Q: What does r²SCAN give for Y5Si3C [P6_3/mcm] (+2.4% strain applied along the [1-100] axis) (remark: doubtful: the average over energy may be far from the value at the Fermi level itself, and can even change the other way)?
A: The electronic DOS in a window of about ±0.4 eV centered on the Fermi energy is 0.503 states/eV per atom.

Task: estimate the GGA-PBE result for hollandite KIr4O8 [I4/m] (under uniaxial strain of +2% in the [001] direction, other dimensions fixed) (remark: doubtful: the average over energy may be far from the value at the Fermi level itself, and can even change the other way).
Answer: electronic DOS in a window of about ±0.4 eV centered on the Fermi energy 0.549 states/eV per atom

Task: estimate the GGA-PBE result for ordered TiSi0.875Ge0.125 [P2/m] (+1.2% strain applied along the [100] axis).
Answer: electronic DOS in a window of about ±0.4 eV centered on the Fermi energy 0.605 states/eV per atom and uniaxial stress (+ tensile, − compressive) 0.269 GPa

Q: What does GFN1-xTB (tight binding) give for TaWMo2S8 [Pmm2] (+3.6% uniaxial strain along [100])?
A: The electronic DOS in a window of about ±0.4 eV centered on the Fermi energy is 0.279 states/eV per atom, the strain energy is 9.541 meV/atom and the uniaxial stress (+ tensile, − compressive) is 4.644 GPa.

Q: What does r²SCAN give for Mn2SSe [R-3m] (no spin)?
A: The electronic DOS in a window of about ±0.4 eV centered on the Fermi energy is 0.942 states/eV per atom.

Q: What does DFT-LDA give for niobium nitride (Nb5N6) [P6_3/mcm] (under biaxial strain of +1.5% in the (11-20) plane)?
A: The electronic DOS in a window of about ±0.4 eV centered on the Fermi energy is 0.290 states/eV per atom, the strain energy is 8.623 meV/atom and the average in-plane stress (tensile positive) is 8.655 GPa.

Task: estimate the WC result for Nb2Co2CuAg intermetallic [Pmma] (+3% shear deformation between [100] and [010]).
Answer: electronic DOS in a window of about ±0.4 eV centered on the Fermi energy 1.288 states/eV per atom, spin polarization near the Fermi level -2.93 % and largest atomic spin magnetic moment 0.527 Bohr magnetons

Task: estimate the GGA-PBE result for tungsten iron copper antimonide (WFeCu2Sb2) [P4mm] (remark: doubtful: the average over energy may be far from the value at the Fermi level itself, and can even change the other way).
Answer: electronic DOS in a window of about ±0.4 eV centered on the Fermi energy 0.712 states/eV per atom

Task: estimate the GGA-PBE result for inverse trirutile Cr2WO6 [P42/mnm] (spins ferromagnetic).
Answer: electronic DOS in a window of about ±0.4 eV centered on the Fermi energy 0.164 states/eV per atom, spin polarization near the Fermi level 66.20 % and largest atomic spin magnetic moment 2.299 Bohr magnetons
In the lab, Cr2WO6 (tetragonal, P42/mnm) shows an ordered moment of 2.1 μB (for Cr, neutron diffraction).

Task: estimate the GGA-PBE result for strontium zirconium ruthenium silicide (SrZrRu6Si4) [P6/mmm] (under an applied pressure of 4 GPa).
Answer: electronic DOS in a window of about ±0.4 eV centered on the Fermi energy 0.822 states/eV per atom

Task: estimate the rSCAN result for tantalum titanium tungsten nitride (Ta3Ti2WN6) [P3].
Answer: electronic DOS in a window of about ±0.4 eV centered on the Fermi energy 0.138 states/eV per atom

Task: estimate the revPBE result for strontium calcium iridium oxide (SrCaIr3O8) [R3m] (remark: doubtful: the average over energy may be far from the value at the Fermi level itself, and can even change the other way).
Answer: electronic DOS in a window of about ±0.4 eV centered on the Fermi energy 0.467 states/eV per atom

Q: What does GGA-PBEsol give for MoSeO4 [P2/m] (under an applied pressure of 2.5 GPa)?
A: The electronic DOS in a window of about ±0.4 eV centered on the Fermi energy is 0.401 states/eV per atom and the largest atomic spin magnetic moment is 0.955 Bohr magnetons.

Task: estimate the GGA-PBE result for hafnium zirconium nitride (Hf2Zr5N7) [C2/m] (under biaxial strain of -2.4% in the (010) plane).
Answer: electronic DOS in a window of about ±0.4 eV centered on the Fermi energy 0.308 states/eV per atom, strain energy 22.31 meV/atom and average in-plane stress (tensile positive) -12.97 GPa

Q: What does GGA-PBEsol give for ordered W0.75Mo0.25Ge0.25Si1.75 [Pm]?
A: The electronic DOS in a window of about ±0.4 eV centered on the Fermi energy is 0.143 states/eV per atom.

Task: estimate the GGA-PBE result for Mo3Nb3Al2C4 [P-3m1] (-1% uniaxial strain along [11-20]).
Answer: electronic DOS in a window of about ±0.4 eV centered on the Fermi energy 0.493 states/eV per atom, strain energy 1.394 meV/atom and uniaxial stress (+ tensile, − compressive) -3.368 GPa

Task: estimate the PBE+D3(BJ) result for AlB3P4 [C2/m] (remark: doubtful).
Answer: electronic DOS in a window of about ±0.4 eV centered on the Fermi energy 0.145 states/eV per atom

Q: What does GGA-PBE give for NbW3S4Se4 [Pm] (-1.5% strain applied along the [010] axis)?
A: The electronic DOS in a window of about ±0.4 eV centered on the Fermi energy is 0.248 states/eV per atom.

Q: What does GGA-PBE give for FeCo3Pt2 intermetallic [P3m1]?
A: The electronic DOS in a window of about ±0.4 eV centered on the Fermi energy is 0.996 states/eV per atom, the spin polarization near the Fermi level is -42.34 % and the largest atomic spin magnetic moment is 2.867 Bohr magnetons.

Task: estimate the GGA-PBEsol result for tantalum tungsten molybdenum carbide (TaW2Mo2C5) [P3m1] (P3m1-ordered, unlike-pair fraction 20%).
Answer: electronic DOS in a window of about ±0.4 eV centered on the Fermi energy 0.293 states/eV per atom and ΔE relative to the P3m1 ordered structure (7% unlike pairs) 0.341 meV/atom

Task: estimate the GGA-PBE result for titanium tantalum vanadium carbide (Ti4Ta3VC8) [C2/m] (under uniaxial strain of +2.4% in the [001] direction, other dimensions fixed) (remark: doubtful: the average over energy may be far from the value at the Fermi level itself, and can even change the other way).
Answer: electronic DOS in a window of about ±0.4 eV centered on the Fermi energy 0.361 states/eV per atom

Q: What does GGA-PBEsol give for MnFeNi2 intermetallic [Pmmm]?
A: The electronic DOS in a window of about ±0.4 eV centered on the Fermi energy is 0.964 states/eV per atom and the largest atomic spin magnetic moment is 2.842 Bohr magnetons.

Q: What does GGA-PBE give for Ba2CaTa3O9 [P4/mmm] (on the lattice of Sr2CaTa3O9) (remark: doubtful)?
A: The electronic DOS in a window of about ±0.4 eV centered on the Fermi energy is 0.216 states/eV per atom.

Task: estimate the PW91 result for Fe3Pt2Pd3Ni4 intermetallic [P2/m].
Answer: electronic DOS in a window of about ±0.4 eV centered on the Fermi energy 0.976 states/eV per atom, spin polarization near the Fermi level -53.56 % and largest atomic spin magnetic moment 3.039 Bohr magnetons